We ran r²SCAN+rVV10 on Li3La3In8 (Immm) and found that its shear modulus is 35 GPa and its Young's modulus is 85 GPa.
We ran r²SCAN+rVV10 on K2Sn2S3 (P21/c) and found that its shear modulus is 10 GPa and its Young's modulus is 26 GPa.
We ran DFT-r2SCAN on Pd3Pb2Se2 (R-3m) and found that its shear modulus is 19 GPa and its Young's modulus is 52 GPa.
When D03 FeCo3 is calculated with DFT-r2SCAN, the shear modulus is 103 GPa and the Young's modulus is 264 GPa.
We ran r²SCAN+rVV10 on BiZrO3F (P-1) and found that its shear modulus is 40 GPa and its Young's modulus is 100 GPa.
When ScRuAl (P-6m2) is calculated with DFT-r2SCAN, the shear modulus is 27 GPa and the Young's modulus is 76 GPa.
We ran DFT-r2SCAN on YNiAl5 (P4/mmm) and found that its shear modulus is 73 GPa and its Young's modulus is 175 GPa.
We ran DFT-r2SCAN on CrB-type PrNi and found that its shear modulus is 16 GPa and its Young's modulus is 45 GPa.
We ran DFT-r2SCAN on TiVC (Pnma) and found that its shear modulus is 126 GPa and its Young's modulus is 310 GPa.
We ran DFT-r2SCAN on Fe3CoGa (R-3m) and found that its shear modulus is 75 GPa and its Young's modulus is 195 GPa.
When BaMg2Ge2 (I4/mmm) is calculated with r²SCAN+rVV10, the shear modulus is 41 GPa and the Young's modulus is 97 GPa.
We ran DFT-PBEsol on ScNb2Al4 (I4/mmm) and found that its shear modulus is 80 GPa and its Young's modulus is 196 GPa.
We ran DFT-r2SCAN on Pt5Ge (Cmmm) and found that its shear modulus is 42 GPa and its Young's modulus is 118 GPa.
When KNa3Ga4Se6 (C2/m) is calculated with r²SCAN+rVV10, the shear modulus is 21 GPa and the Young's modulus is 51 GPa.
We ran DFT-r2SCAN on Ta2ReTc (Fm-3m) and found that its shear modulus is 147 GPa and its Young's modulus is 377 GPa.
When OsPdSb6 (C2/m) is calculated with r²SCAN+rVV10, the shear modulus is 57 GPa and the Young's modulus is 144 GPa.
When YIr2In7 (I4/mmm) is calculated with r²SCAN+rVV10, the shear modulus is 41 GPa and the Young's modulus is 106 GPa.
We ran DFT-r2SCAN on WRu3Si2 (P4/mmm) and found that its shear modulus is 143 GPa and its Young's modulus is 370 GPa.
When ordered Sn0.25Ge0.75 (P-4m2) is calculated with DFT-r2SCAN, the shear modulus is 42 GPa and the Young's modulus is 103 GPa.
When Hf15CdSi16 (Cm) is calculated with DFT-r2SCAN, the shear modulus is 87 GPa and the Young's modulus is 218 GPa.
We ran DFT-r2SCAN on Ba6Sc2Al4O15 (P2/c) and found that its shear modulus is 63 GPa and its Young's modulus is 159 GPa.
We ran r²SCAN+D4 on SmBi2O4Br (P4/mmm) and found that its shear modulus is 42 GPa and its Young's modulus is 105 GPa.
We ran DFT-r2SCAN on Y4AlSe2 (R-3m) and found that its shear modulus is 30 GPa and its Young's modulus is 79 GPa.
When CaCu4Si3 (P4/mmm) is calculated with DFT-r2SCAN, the shear modulus is 52 GPa and the Young's modulus is 134 GPa.
When CsSH (I4/m) is calculated with r²SCAN+rVV10, the shear modulus is 12 GPa and the Young's modulus is 29 GPa.
We ran DFT-r2SCAN on CdGa2SnO6 (R3) and found that its shear modulus is 72 GPa and its Young's modulus is 189 GPa.
We ran DFT-r2SCAN on ZrMoO5 (C2/c) and found that its shear modulus is 29 GPa and its Young's modulus is 69 GPa.
We ran DFT-r2SCAN on CsCl-type TmCd (Pm-3m) and found that its shear modulus is 33 GPa and its Young's modulus is 84 GPa.
We ran DFT-r2SCAN on Ca2Nd2NiMnO8 (P2_1) and found that its shear modulus is 63 GPa and its Young's modulus is 166 GPa.
Measurements on Bi2Se3 (R-3m) find a Young's modulus of 58.6 GPa (film, polycrystalline, (00l)-textured, nanoindentation). We ran DFT (LDA) on Bi2Se3 (R-3m) and found that its shear modulus is 26 GPa and its Young's modulus is 65 GPa.
When Ag2HgSiTe4 (I-4) is calculated with r²SCAN+rVV10, the shear modulus is 14 GPa and the Young's modulus is 38 GPa.
We ran r²SCAN+rVV10 on PtSe (P4_2/m) and found that its shear modulus is 40 GPa and its Young's modulus is 108 GPa.